{"formula": "GeSb2Te4", "case": "2D sheet", "xc": "HSE06@PBE", "theoretical smallest direct gap [eV]": 1.218}
{"formula": "MnFe2Ni9", "sg": "#123", "xc": "AM05", "magnetic moment [μB per atom]": 1.2}